First-principles data

At the r2SCAN level, tetragonal ZrNi6Al (P4/mmm, tetragonal) shows a Bader partial charge averaged over Zr sites of 1.58 e, a Bader partial charge averaged over Ni sites of -0.59 e and a Bader partial charge averaged over Al sites of 1.98 e.

According to r2SCAN, La2Ag3 (Fdd2) has a Bader partial charge averaged over La sites of 1.30 e and a Bader partial charge averaged over Ag sites of -0.87 e.

According to r2SCAN, tetragonal Au5AlBi (P4/mmm, tetragonal) has a Bader partial charge averaged over Au sites of -0.46 e, a Bader partial charge averaged over Al sites of 1.73 e and a Bader partial charge averaged over Bi sites of 0.60 e.

According to r2SCAN, tetragonal Co2CuAl3 (P4/mmm, tetragonal) has a Bader partial charge averaged over Co sites of -2.16 e, a Bader partial charge averaged over Cu sites of -1.32 e and a Bader partial charge averaged over Al sites of 1.88 e.

According to r2SCAN, monoclinic KVO2F2 (P21/m, monoclinic) has a Bader partial charge averaged over K sites of 0.91 e, a Bader partial charge averaged over V sites of 2.40 e, a Bader partial charge averaged over O sites of -0.94 e and a Bader partial charge averaged over F sites of -0.71 e.

At the r2SCAN level, orthorhombic MgMnB4 (Cmmm, orthorhombic) shows a Bader partial charge averaged over Mg sites of 1.72 e, a Bader partial charge averaged over Mn sites of 0.72 e and a Bader partial charge averaged over B sites of -0.61 e.

At the r2SCAN+rVV10 level, hexagonal La2RhAs2 (P63/mmc, hexagonal) shows a Bader partial charge averaged over La sites of 1.64 e, a Bader partial charge averaged over Rh sites of -0.74 e and a Bader partial charge averaged over As sites of -1.26 e.

According to r2SCAN+rVV10, rhombohedral CaLaPS (R3m, rhombohedral) has a Bader partial charge averaged over Ca sites of 1.49 e, a Bader partial charge averaged over La sites of 1.77 e, a Bader partial charge averaged over P sites of -1.80 e and a Bader partial charge averaged over S sites of -1.45 e.

At the r2SCAN level, Mg2Au3Al5 (Cmc21) shows a Bader partial charge averaged over Mg sites of 1.61 e, a Bader partial charge averaged over Au sites of -3.35 e and a Bader partial charge averaged over Al sites of 1.37 e.

According to r2SCAN, monoclinic La3CuIn3 (C2/m, monoclinic) has a Bader partial charge averaged over La sites of 1.34 e, a Bader partial charge averaged over Cu sites of -0.71 e and a Bader partial charge averaged over In sites of -1.11 e.

At the r2SCAN level, orthorhombic HfSn2 (Cmcm, orthorhombic) shows a Bader partial charge averaged over Hf sites of 1.29 e and a Bader partial charge averaged over Sn sites of -0.65 e.

According to r2SCAN, hexagonal CaPd3Cu2 (P6/mmm, hexagonal) has a Bader partial charge averaged over Ca sites of 1.47 e, a Bader partial charge averaged over Pd sites of -0.50 e and a Bader partial charge averaged over Cu sites of 0.01 e.

According to r2SCAN+rVV10, orthorhombic In4As3P (Pmm2, orthorhombic) has a Bader partial charge averaged over In sites of 0.87 e, a Bader partial charge averaged over As sites of -0.84 e and a Bader partial charge averaged over P sites of -0.95 e.

At the r2SCAN level, CrRh2Zn (P4/mmm) shows a Bader partial charge averaged over Cr sites of 0.99 e, a Bader partial charge averaged over Rh sites of -0.70 e and a Bader partial charge averaged over Zn sites of 0.40 e.

At the r2SCAN level, Ti3Ag2 (I4/mmm) shows a Bader partial charge averaged over Ti sites of 0.54 e and a Bader partial charge averaged over Ag sites of -0.81 e.

According to r2SCAN, La2MgCu4Zn3 (P-4m2) has a Bader partial charge averaged over La sites of 1.47 e, a Bader partial charge averaged over Mg sites of 1.41 e, a Bader partial charge averaged over Cu sites of -0.81 e and a Bader partial charge averaged over Zn sites of -0.37 e.